Q: What does DFT (LDA) give for Al substituting for Sn (Al<sub>Sn</sub>) in Sn<sub>2</sub>CuNi (P-3m1) (substitution level 1/18) (remark: doubtful: it includes the strain energy of another functional's geometry)?
A: The energy of substitution is -0.12 eV.

Task: estimate the DFT (LDA) result for Si substituting for P (Si<sub>P</sub>) (8-fold site) in Cd<sub>2</sub>Sr<sub>3</sub>P<sub>4</sub> (C2/m) (substitution level 1/16) (remark: doubtful: it includes the strain energy of another functional's geometry).
Answer: energy of substitution 1.23 eV

Q: What does DFT-r2SCAN give for B substituting for C (B<sub>C</sub>) (site 2 of 2) in Ti<sub>5</sub>C<sub>4</sub>N (R-3m) (substitution level 1/16)?
A: The energy of substitution is 1.26 eV.

Q: What does DFT-PBEsol give for Pb substituting for Ba (Pb<sub>Ba</sub>) in SnHgBaS<sub>4</sub> (Ama2) (substitution level 1/4)?
A: The energy of substitution is 3.87 eV.

Q: What does PET-OMat-S (machine-learned potential) give for Se substituting for Zn (Se<sub>Zn</sub>) in chalcopyrite ZnGeAs<sub>2</sub> (substitution level 1/16)?
A: The energy of substitution is 2.26 eV.

Task: estimate the rVV10 result for Sb substituting for S (next to 3 Nb) in NbPtS4 (P-3m1) (1 in 16) (remark: doubtful).
Answer: energy of substitution 1.97 eV

Task: estimate the DFT-r2SCAN result for Zr substituting for Ca (Zr<sub>Ca</sub>) in brownmillerite-type Al<sub>2</sub>Ca<sub>2</sub>O<sub>5</sub> (substitution level 1/8).
Answer: energy of substitution 3.38 eV

Task: estimate the WC result for Au substituting for Mg (4-fold site) in MgV2O4 (R3m) (1 in 4) (remark: doubtful: it includes the strain energy of another functional's geometry).
Answer: energy of substitution 5.82 eV